First-principles data

Hf2TaIr (#123); r2SCAN; mean Hf Bader volume: 14.2 Å^3; mean Ta Bader volume: 22.4 Å^3; mean Ir Bader volume: 23.3 Å^3
CaPbMo2O8 (P-3m1); r2SCAN; mean Ca Bader volume: 12.3 Å^3; mean Pb Bader volume: 21.6 Å^3; mean Mo Bader volume: 11.2 Å^3; mean O Bader volume: 18.2 Å^3
Fe2Pd6Ge (#69); r2SCAN; mean Fe Bader volume: 10.2 Å^3; mean Pd Bader volume: 16.2 Å^3; mean Ge Bader volume: 12.6 Å^3
Ni2Rh9Cu (#123); r2SCAN; mean Ni Bader volume: 10.3 Å^3; mean Rh Bader volume: 14.2 Å^3; mean Cu Bader volume: 10.4 Å^3
Ca3CuZn3 (#12); r2SCAN; mean Ca Bader volume: 16.1 Å^3; mean Cu Bader volume: 22.7 Å^3; mean Zn Bader volume: 30.5 Å^3
C10H7ClN2O2 (#4); r2SCAN+rVV10; mean C Bader volume: 9.1 Å^3; mean H Bader volume: 5.4 Å^3; mean O Bader volume: 16.7 Å^3; mean N Bader volume: 14.9 Å^3; mean Cl Bader volume: 28.4 Å^3
Sc4Rh2PtZn (#166); r2SCAN; mean Sc Bader volume: 10.5 Å^3; mean Rh Bader volume: 25.1 Å^3; mean Pt Bader volume: 26.1 Å^3; mean Zn Bader volume: 19.7 Å^3
Mg3HfRh4 (#123); r2SCAN; mean Mg Bader volume: 5.2 Å^3; mean Hf Bader volume: 12.7 Å^3; mean Rh Bader volume: 23.5 Å^3
Rb2Th2Se5 (#64); r2SCAN+rVV10; mean Rb Bader volume: 28.6 Å^3; mean Th Bader volume: 21.4 Å^3; mean Se Bader volume: 34.9 Å^3
Tb3Se4 (I-43d); r2SCAN; mean Tb Bader volume: 16.9 Å^3; mean Se Bader volume: 28.4 Å^3
MnNi4Al (#12); r2SCAN; mean Mn Bader volume: 10.7 Å^3; mean Ni Bader volume: 12.9 Å^3; mean Al Bader volume: 5.6 Å^3
SrLa2O4 (#62); r2SCAN; mean Sr Bader volume: 17.4 Å^3; mean La Bader volume: 18.7 Å^3; mean O Bader volume: 15.5 Å^3
NdB2C2 (#127); r2SCAN; mean Nd Bader volume: 17.9 Å^3; mean B Bader volume: 3.7 Å^3; mean C Bader volume: 15.1 Å^3
ScZrAu2Ga2 (#187); r2SCAN; mean Sc Bader volume: 11.4 Å^3; mean Zr Bader volume: 14.7 Å^3; mean Au Bader volume: 24.8 Å^3; mean Ga Bader volume: 17.2 Å^3
Y2Au2Sn3 (#63); r2SCAN; mean Y Bader volume: 16.8 Å^3; mean Au Bader volume: 23.5 Å^3; mean Sn Bader volume: 28.4 Å^3
Mn2PdAu2 (#12); r2SCAN; mean Mn Bader volume: 11.4 Å^3; mean Pd Bader volume: 17.2 Å^3; mean Au Bader volume: 19.8 Å^3